First-principles data

## Ni$_{3}$PdPt$_{2}$ (#123)
DFT (r2SCAN) results
mass per unit volume: 14.27 g/cm^3
E$_{compound}$ − E$_{competing}$ phases: 21 meV per atom
E$_{coh}$ per atom: 4.98 eV/atom
Fermi-level density of states: 1.08 per eV per atom

## Ni$_{2}$Fe$_{10}$O$_{15}$(SeO$_{3}$)$_{2}$ (#167)
r²SCAN+U+rVV10 results
highest magnetic moment on any atom: 3.90 μB
μ_0M_s: 0.00 T
E(lowest non-FM order) − E(FM): -220 meV per magnetic atom

## YTh4CdAs4 (I4/m)
DFT (r2SCAN) results
magnetic moment: 0.0 Bohr magnetons per atom

## CuGa (#123)
DFT (r2SCAN) results
ΔH$_{f}$: -0.1 eV/atom

## PtWSe$_{3}$ (#14)
r²SCAN+rVV10 results
calculated bandgap: 0.3 eV

## (102) TaNb$_{7}$Mn$_{16}$Sn$_{8}$ surface (#25)
DFT (r2SCAN) results
surface energy σ: 1.3 J/m²

## Mn$_{7}$Si$_{2}$O$_{18}$ (#136)
hybrid DFT (HSE06) results
mean altermagnetic spin-splitting energy calculated with the HSE06 hybrid functional: 0.034 eV

## Li$_{2}$AgF$_{6}$ (#12)
hybrid DFT (HSE06) results
calculated E$_{g}$^dir: 2.04 eV

## Li$_{2}$BiO$_{2}$(IO$_{3}$) (#58)
DFT (r2SCAN) results
mean atomic volume: 14 A^3/atom

## SnGeO4 (I41/a)
DFT (r2SCAN) results
mean atomic volume: 10 A^3/atom

## Ba$_{3}$SrHf$_{2}$Re$_{2}$O$_{12}$ (#224)
DFT (r2SCAN) results
mass per unit volume: 8.59 g/cm^3
E$_{compound}$ − E$_{competing}$ phases: 33 meV per atom
E$_{coh}$ per atom: 6.47 eV/atom

## Cu$_{2}$InGaS$_{4}$ (#121)
AFQMC on cohesion (with the RPA's size correction) results
cohesive energy from auxiliary-field quantum Monte Carlo: 3.83 eV/atom
correlation fraction of the cohesive energy (E$_{coh}$^corr/E$_{coh}$): 45 %

## YZrNi$_{2}$Si$_{2}$ (#194)
DFT (r2SCAN) results
bulk modulus K: 133 GPa

## Ni$_{2}$TeS$_{2}$ (#147)
r²SCAN+rVV10 results
mass per unit volume: 5.95 g/cm^3
E$_{compound}$ − E$_{competing}$ phases: 41 meV per atom
E$_{coh}$ per atom: 4.08 eV/atom
Fermi-level density of states: 0.44 per eV per atom

## SrNi$_{2}$C$_{2}$ (#5)
DFT (r2SCAN) results
calculated bandgap: 0.0 eV

## Mn$_{3}$Te$_{2}$Cl$_{4}$ (#58)
r²SCAN+rVV10 results
calculated bandgap: 0.8 eV

## Bi2IrO7 (C2/c)
r²SCAN+rVV10 results
highest magnetic moment on any atom: 0.32 μB
μ_0M_s: 0.00 T
absolute DOS spin polarization at E$_{F}$: 0.00 %
E(lowest non-FM order) − E(FM): -23 meV per magnetic atom

## Cu$_{2}$MgSnS$_{4}$ (#82)
r²SCAN+rVV10 results
magnetic moment: 0.0 Bohr magnetons per atom

## Sc$_{3}$Hf$_{4}$N$_{8}$ (#12)
DFT (r2SCAN) results
bulk modulus K: 221 GPa

## Zn2S3 (P21)
r²SCAN+rVV10 results
mass per unit volume: 3.53 g/cm^3
E$_{compound}$ − E$_{competing}$ phases: 34 meV per atom
E$_{coh}$ per atom: 3.26 eV/atom

## ZnTi$_{2}$GeS$_{6}$ (#6)
r²SCAN+rVV10 results
mean atomic volume: 20 A^3/atom

## Mn3MoN4 (Amm2)
DFT (r2SCAN) results
highest magnetic moment on any atom: 3.70 μB
μ_0M_s: 0.00 T
absolute DOS spin polarization at E$_{F}$: 0.00 %
E(lowest non-FM order) − E(FM): -144 meV per magnetic atom

## Cr2Ti3SiO10 (C2)
r²SCAN+U results
ΔH$_{f}$: -2.9 eV/atom

## KNbSe2 (R3m), (11-20) surface
r²SCAN+rVV10 results
E$_{vac}$ − E$_{VBM}$: 2.9 eV

## Pd$_{15}$P$_{2}$ (#148)
DFT (r2SCAN) results
bulk modulus K: 162 GPa

## MgCoPdO$_{3}$ (#10), without spin polarization
r²SCAN+U results
mass per unit volume: 6.60 g/cm^3
Fermi-level density of states: 0.077 per eV per atom

## Ba$_{2}$NiPdO$_{5}$ (#65)
r²SCAN+U results
mass per unit volume: 6.73 g/cm^3
E$_{compound}$ − E$_{competing}$ phases: 162 meV per atom
Fermi-level density of states: 0.31 per eV per atom

## Ag$_{2}$AlSn$_{3}$Ge$_{3}$ (#164)
DFT (r2SCAN) results
magnetic moment: 0.0 Bohr magnetons per atom

## Nb4B (Cmcm)
DFT (r2SCAN) results
ΔH$_{f}$: -0.3 eV/atom

## ordered Zr$_{2.5}$Ti$_{0.5}$N (#31)
DFT (r2SCAN) results
calculated bandgap: 0.0 eV

## LuIrO$_{4}$ (#58)
DFT (r2SCAN) results
highest magnetic moment on any atom: 0.78 μB
μ_0M_s: 0.00 T
E(lowest non-FM order) − E(FM): -19 meV per magnetic atom

## CdMoN2 (P63/mmc)
DFT (r2SCAN) results
rigidity modulus: 88 GPa
Young's modulus (Y): 233 GPa